Simulation summary

compound  system  theory  remark  NQCC C_Q for ¹⁷O [MHz]
low-density a-InGaZnO<sub>4</sub> (ρ = 4.75 g/cm³)  O atom (bonded to 1 In, 1 Ga and 1 Zn; 2.78 Å from the defect) at an O vacancy (charge +2; the missing O was bonded to 1 In, 1 Ga and 1 Zn; nearest metals Zn at 1.9 Å, In at 2.2 Å, Ga at 2.5 Å, Ga at 3.2 Å and Ga at 3.3 Å)  LAK on r²SCAN geometries  such values missed their lab check; a learned potential made the glass  4.53